Calculations on BiInMg₂O₆ in R3, rhombohedral with r²SCAN yield a frequency of the highest phonon mode of 647 cm-1, a highest LO phonon frequency at Γ of 647 cm-1, a centroid of the phonon DOS of 356 cm-1, a Θ_D from the first moment of the phonon DOS of 682 K, a width of the largest phonon bandgap of 43 cm-1 and a zero-point vibrational energy (ZPVE) of 66.2 meV per atom. Calculations on β-Y2NCl3 in C2/m with r²SCAN yield a frequency of the highest phonon mode of 609 cm-1, a centroid of the phonon DOS of 226 cm-1, a Θ_D from the first moment of the phonon DOS of 434 K, a width of the largest phonon bandgap of 63 cm-1, a zero-point vibrational energy (ZPVE) of 42.1 meV per atom and a c_V(298 K) of 0.446 J g⁻¹ K⁻¹. Calculations on Bi₂CoO₆ in P321, trigonal with r²SCAN+U (remark: has imaginary modes; may be too low, without LO-TO splitting) yield a frequency of the highest phonon mode of 636 cm-1. With r²SCAN, we obtain for O₈P₂SnSr in C2/c, monoclinic a frequency of the highest phonon mode of 1212 cm-1, a highest LO phonon frequency at Γ of 1212 cm-1, a centroid of the phonon DOS of 480 cm-1, a Θ_D from the first moment of the phonon DOS of 920 K, a width of the largest phonon bandgap of 249 cm-1 and a zero-point vibrational energy (ZPVE) of 89.2 meV per atom. With r²SCAN, we obtain for Os₂P₂Sr in I4/mmm, tetragonal a frequency of the highest phonon mode of 411 cm-1, a centroid of the phonon DOS of 213 cm-1, a Θ_D from the first moment of the phonon DOS of 409 K, a width of the largest phonon bandgap of 144 cm-1, a zero-point vibrational energy (ZPVE) of 39.6 meV per atom and a c_V(298 K) of 0.211 J g⁻¹ K⁻¹. With r²SCAN, we obtain for hexagonal Laves phase Al₂Zr a frequency of the highest phonon mode of 482 cm-1, a centroid of the phonon DOS of 243 cm-1, a Θ_D from the first moment of the phonon DOS of 466 K, a width of the largest phonon bandgap of 0 cm-1, a zero-point vibrational energy (ZPVE) of 45.2 meV per atom and a c_V(298 K) of 0.455 J g⁻¹ K⁻¹. Calculations on MnO₈Rh₂Te in P2/m, monoclinic with r²SCAN+U (remark: has imaginary modes; may be too low, without LO-TO splitting) yield a frequency of the highest phonon mode of 749 cm-1. With r²SCAN, we obtain for LiZnPO4 in Pna21 a frequency of the highest phonon mode of 1152 cm-1, a highest LO phonon frequency at Γ of 1152 cm-1, a centroid of the phonon DOS of 473 cm-1, a Θ_D from the first moment of the phonon DOS of 908 K, a width of the largest phonon bandgap of 291 cm-1 and a zero-point vibrational energy (ZPVE) of 88.0 meV per atom. With r²SCAN, we obtain for BiCuYb in P6₃mc, hexagonal a frequency of the highest phonon mode of 150 cm-1, a centroid of the phonon DOS of 92 cm-1, a Θ_D from the first moment of the phonon DOS of 176 K, a width of the largest phonon bandgap of 22 cm-1, a zero-point vibrational energy (ZPVE) of 17.1 meV per atom and a c_V(298 K) of 0.165 J g⁻¹ K⁻¹. With r²SCAN+rVV10, we obtain for 1T-PtS₂ a frequency of the highest phonon mode of 371 cm-1, a centroid of the phonon DOS of 253 cm-1, a Θ_D from the first moment of the phonon DOS of 486 K, a width of the largest phonon bandgap of 78 cm-1, a zero-point vibrational energy (ZPVE) of 47.1 meV per atom and a c_V(298 K) of 0.251 J g⁻¹ K⁻¹. With r²SCAN, we obtain for La4SiO8 in Pnma a frequency of the highest phonon mode of 904 cm-1, a highest LO phonon frequency at Γ of 904 cm-1, a centroid of the phonon DOS of 329 cm-1, a Θ_D from the first moment of the phonon DOS of 632 K, a width of the largest phonon bandgap of 236 cm-1 and a zero-point vibrational energy (ZPVE) of 61.3 meV per atom. Calculations on N₂S₂Sn in C2/m, monoclinic with r²SCAN+rVV10 yield a frequency of the highest phonon mode of 2404 cm-1, a centroid of the phonon DOS of 313 cm-1, a Θ_D from the first moment of the phonon DOS of 601 K, a width of the largest phonon bandgap of 2037 cm-1, a zero-point vibrational energy (ZPVE) of 58.2 meV per atom and a c_V(298 K) of 0.516 J g⁻¹ K⁻¹.